DFT results

r²SCAN run on SrTi₂F₁₀ (space group No. 15) finished: Bader volume averaged over Sr sites = 16.8 Å3, Bader volume averaged over Ti sites = 6.5 Å3, Bader volume averaged over F sites = 13.7 Å3
r2SCAN+U run on Sn5W8O22 (space group P63/m) finished: Bader volume averaged over Sn sites = 23.4 Å3, Bader volume averaged over W sites = 10.1 Å3, Bader volume averaged over O sites = 13.0 Å3
r²SCAN run on RhCuZn2 (space group P4/mmm) finished: Bader volume averaged over Rh sites = 16.6 Å3, Bader volume averaged over Cu sites = 12.1 Å3, Bader volume averaged over Zn sites = 11.4 Å3
r²SCAN run on LaMoN3 (space group R3c) finished: Bader volume averaged over La sites = 18.0 Å3, Bader volume averaged over Mo sites = 9.7 Å3, Bader volume averaged over N sites = 12.7 Å3
r2SCAN+rVV10 run on Rb₂LiCmCl₆ (space group No. 225) finished: Bader volume averaged over Rb sites = 29.6 Å3, Bader volume averaged over Li sites = 3.5 Å3, mean atomic basin volume of curium from Bader analysis = 18.4 Å3, Bader volume averaged over Cl sites = 32.9 Å3
r²SCAN run on Zr2ZnGa3 (space group R-3m) finished: Bader volume averaged over Zr sites = 16.8 Å3, Bader volume averaged over Zn sites = 15.4 Å3, Bader volume averaged over Ga sites = 17.4 Å3
r²SCAN run on Sc6TeSe3 (space group P21/m) finished: Bader volume averaged over Sc sites = 16.0 Å3, Bader volume averaged over Te sites = 36.5 Å3, Bader volume averaged over Se sites = 30.4 Å3
r²SCAN run on Zr₃Zn₅ (space group No. 63) finished: Bader volume averaged over Zr sites = 15.9 Å3, Bader volume averaged over Zn sites = 18.3 Å3
r²SCAN run on Ba₈Au₂S (space group No. 12) finished: Bader volume averaged over Ba sites = 53.0 Å3, Bader volume averaged over Au sites = 51.3 Å3, Bader volume averaged over S sites = 36.7 Å3
r²SCAN run on Nb6MnFe (space group I4/mmm) finished: Bader volume averaged over Nb sites = 17.0 Å3, Bader volume averaged over Mn sites = 15.2 Å3, Bader volume averaged over Fe sites = 15.9 Å3
r²SCAN run on Hf₄ZnAlC₂ (space group No. 187) finished: Bader volume averaged over Hf sites = 14.1 Å3, Bader volume averaged over Zn sites = 23.3 Å3, Bader volume averaged over Al sites = 24.1 Å3, Bader volume averaged over C sites = 13.8 Å3
r²SCAN run on BaLa₂O₄ (space group No. 62) finished: Bader volume averaged over Ba sites = 24.0 Å3, Bader volume averaged over La sites = 18.9 Å3, Bader volume averaged over O sites = 15.9 Å3